Simulation summary

formula  system  functional  atomic-sphere magnetic moment of the SiH2 group at t = 8.46 fs [μB]  atomic-sphere magnetic moment of the SiH2 group at t = 18.2 fs [μB]  atomic-sphere magnetic moment of the SiH2 group at t = 29.19 fs [μB]  atomic-sphere magnetic moment of the SiH2 group at t = 47.46 fs [μB]  atomic-sphere magnetic moment of the SiH2 group at t = 83.46 fs [μB]  atomic-sphere magnetic moment of the SiH2 group at t = 141.5 fs [μB]
Si(100)-(2×1), with one H on each dimer atom, then modified (added HCl: 1.7 per nm²)  recoil ejection of SiH2 from the surface, kick along the outward normal to the group SiH2 as a whole, which has 2 Si-Si bonds to the surface and whose Si lies 1.82 Å below the highest atom, 1.18 nm² cell at 0 K, one trajectory after a recoil of 6.457 eV  r2SCAN molecular dynamics  0.00  0.00  0.00  0.00  0.00  0.00